DFT results

| Compound | Case | Theory | Remark | Result |
|---|---|---|---|---|
| Si(111) with each topmost Si atom capped by a single Cl | band of the Si-Cl stretch of Cl bonded to Si (mixed with the motion of the slab's own bonds; one mode per cell), 1.2 nm² per periodic cell | rev-vdW-DF2 | - | harmonic wavenumber 561 cm^-1 |
| amorphous SiO2 surface carrying 4.1 × 10¹⁴ OH/cm² | band of the O-H stretch of hydrogen-bonded OH bonded to Si (the 2nd highest in wavenumber of 3 such; one mode per cell) at the reacting site after the step O-H* + SiMe2(NMe2)2 → O-SiMe(NMe2)2* + CH4, 1.5 nm² per periodic cell | r²SCAN+rVV10 | such values missed their lab check in r2SCAN+rVV10; one small patch, and a learned potential made the glass; the product may have lower forms | harmonic wavenumber 3360 cm^-1; harmonic frequency with H replaced by D 2451 cm^-1 |